Computed values

Formula & Space group & Functional & Result \\
\hline
Ru2AgCu3 & Amm2 & HISS & calculated band gap 0.0 eV \\
ReNbS4 & R3m & rev-vdW-DF2 & density of states N(E) averaged over approximately E_F ± 0.2 eV 0.677 states/eV per atom \\